Calculated properties

Within r2SCAN on HSE06 geometries, the Sn_{Si}–Al_{Si} pair in low quartz (SiO₂) (charge 0, spin 1/2, about C1 symmetry, nucleus: O with 1 Al at 1.82 Å and 1 Sn at 1.98 Å, with the most spin) (remark: HSE06, which gave the structure, may spread the hole too far; in a test radical the isotropic part was over 25% off the all-electron value) is found to have a ¹⁷O Fermi contact term of -70.1 MHz and an anisotropic part b of the ¹⁷O hyperfine interaction (A∥ = a_iso + 2b) of -95.7 MHz. Bi_{Y} in cubic Y₂O₃ (charge -1, spin 1/2, on the Y site with 6 O at a mean 2.28 Å, about C3 symmetry, nucleus: O with 4 Y at 2.25 to 2.31 Å, 3.96 Å from the atom with the most spin, mean of 3 alike) was studied in DD-PBE0 on HSE06 geometries (remark: this charge is never the stable one), where its ¹⁷O Fermi contact term equals -8.80 MHz, its anisotropic part b of the ¹⁷O hyperfine interaction (A∥ = a_iso + 2b) equals -2.03 MHz, its ¹⁷O quadrupolar coupling constant CQ equals -0.76 MHz and its local spin population from Voronoi analysis equals 0.032 electrons. Within r2SCAN on HSE06 geometries, the Ge_{Zr}–Al_{Zr} pair in baddeleyite (ZrO₂) (charge 0, spin 1/2, about C1 symmetry, nucleus: O with 1 Al at 1.96 Å and 2 Zr at 2.02 to 2.04 Å, 2.5 Å from the atom with the most spin) (remark: a lower, rearranged state exists; in a test radical the isotropic part was over 25% off the all-electron value) is found to have a ¹⁷O Fermi contact term of -10.8 MHz and an anisotropic part b of the ¹⁷O hyperfine interaction (A∥ = a_iso + 2b) of -9.31 MHz. B on Si's site next to P on Si's site in HfSiO4 [I41/amd] (charge -1, spin 1/2, about C1 symmetry, nucleus: O with 1 P at 1.68 Å and 2 Hf at 2.11 to 2.14 Å, 1.68 Å from the atom with the most spin) was studied in PBEsol on HSE06 geometries (remark: this charge is never the stable one), where its ¹⁷O Fermi contact term equals -136 MHz, its anisotropic part b of the ¹⁷O hyperfine interaction (A∥ = a_iso + 2b) equals -24.0 MHz, its ¹⁷O quadrupolar coupling constant CQ equals -4.07 MHz and its local spin population from Voronoi analysis equals 0.159 electrons. Within r2SCAN on HSE06 geometries, the Zr_{Hf}–C_{O} pair in o-HfO₂ [Pca2₁] (charge -1, spin 1/2, on the O site with 4 Hf at a mean 2.18 Å, about C1 symmetry, nucleus: O with 4 Hf at 2.12 to 2.27 Å, 2.53 Å from the atom with the most spin) (remark: this charge is never the stable one; the electron may be partly the host's own; in a test radical the isotropic part was over 25% off the all-electron value) is found to have a ¹⁷O Fermi contact term of -35.9 MHz and an anisotropic part b of the ¹⁷O hyperfine interaction (A∥ = a_iso + 2b) of -10.6 MHz. Al on La's site next to Al on La's site in hexagonal La2O3 [P-3m1] (charge +1, spin 1/2, about C1 symmetry, nucleus: O with 1 Al at 1.77 Å and 3 La at 2.53 to 2.66 Å, 3.04 Å from the atom with the most spin, mean of 2 alike) was studied in r2SCAN on HSE06 geometries (remark: in a test radical the isotropic part was over 25% off the all-electron value), where its ¹⁷O Fermi contact term equals -5.42 MHz and its anisotropic part b of the ¹⁷O hyperfine interaction (A∥ = a_iso + 2b) equals -6.96 MHz. Within PBEsol on HSE06 geometries, the v_{O}–Ga_{Hf} pair in HfZrO₄ [Pc] (polar orthorhombic phase, Hf and Zr in alternate (001) planes, charge +2, spin 1/2, on the O site with 2 Hf and 1 Zr at a mean 2.11 Å, about C1 symmetry, nucleus: O with 1 Ga at 2.01 Å, 1 Zr at 2.32 Å and 1 Hf at 2.41 Å, with the most spin) is found to have a ¹⁷O Fermi contact term of -28.0 MHz, an anisotropic part b of the ¹⁷O hyperfine interaction (A∥ = a_iso + 2b) of -93.3 MHz, a ¹⁷O quadrupolar coupling constant CQ of -8.37 MHz and a local spin population from Voronoi analysis of 0.631 electrons. The N_{O}–Mg_{In} pair in cubic In₂O₃ (charge +1, spin 1/2, on the In site with 6 O at a mean 2.19 Å, about C1 symmetry, nucleus: O with 1 N at 1.37 Å and 1 Mg at 2.12 Å, 1.37 Å from the atom with the most spin) was studied in r2SCAN on HSE06 geometries (remark: in a test radical the isotropic part was over 25% off the all-electron value), where its ¹⁷O Fermi contact term equals -39.6 MHz and its anisotropic part b of the ¹⁷O hyperfine interaction (A∥ = a_iso + 2b) equals -40.9 MHz. Hf on Al's site next to Si on Al's site in theta-Al2O3 [C2/m] (charge +1, spin 1/2, on the Al site with 4 O at a mean 1.77 Å and the Al site with 6 O at a mean 1.93 Å, about Cs symmetry, nucleus: O with 2 Al at 1.76 to 1.81 Å and 1 Hf at 2.04 Å, 2.04 Å from the atom with the most spin, mean of 2 alike) was studied in hybrid DFT (HSE06) (remark: this charge is never the stable one), where its ¹⁷O Fermi contact term equals -27.4 MHz, its anisotropic part b of the ¹⁷O hyperfine interaction (A∥ = a_iso + 2b) equals -8.23 MHz, its ¹⁷O quadrupolar coupling constant CQ equals -1.38 MHz, its ηQ equals 0.37, its local spin population from Voronoi analysis equals 0.077 electrons and its local s-channel spin population (PAW-sphere projection) equals 0.003 electrons. Within DD-PBE0 on HSE06 geometries, K_{Ga} in β-Ga₂O₃ [C2/m] (charge +1, spin 3/2, on the Ga site with 4 O at a mean 1.84 Å, about C1 symmetry, nucleus: O with 3 Ga at 1.86 to 1.99 Å, 5.31 Å from the atom with the most spin) (remark: a lower, rearranged state exists) is found to have a ¹⁷O Fermi contact term of -14.0 MHz, an anisotropic part b of the ¹⁷O hyperfine interaction (A∥ = a_iso + 2b) of -16.6 MHz, a ¹⁷O quadrupolar coupling constant CQ of 2.71 MHz and a local spin population from Voronoi analysis of 0.293 electrons. Within DD-PBE0 on HSE06 geometries, B on Mg's site next to B on Mg's site in MgO [Fm-3m] (charge +1, spin 1/2, about C2 symmetry, nucleus: O with 6 Mg at 2.01 to 2.15 Å, 4.04 Å from the atom with the most spin, mean of 2 alike) (remark: this charge is never the stable one) is found to have a ¹⁷O Fermi contact term of -1.22 MHz, an anisotropic part b of the ¹⁷O hyperfine interaction (A∥ = a_iso + 2b) of -0.35 MHz, a ¹⁷O quadrupolar coupling constant CQ of -0.33 MHz and a local spin population from Voronoi analysis of 0.002 electrons. Within DD-PBE0 on HSE06 geometries, Pd_{Ti} in rutile TiO₂ [P4₂/mnm] (charge -2, spin 1, about D2h symmetry, nucleus: O with 3 Ti at 1.95 to 1.96 Å, 4.55 Å from the atom with the most spin, mean of 2 alike) is found to have a ¹⁷O Fermi contact term of -0.89 MHz, an anisotropic part b of the ¹⁷O hyperfine interaction (A∥ = a_iso + 2b) of -0.47 MHz, a ¹⁷O quadrupolar coupling constant CQ of 1.25 MHz and a local spin population from Voronoi analysis of 0.005 electrons.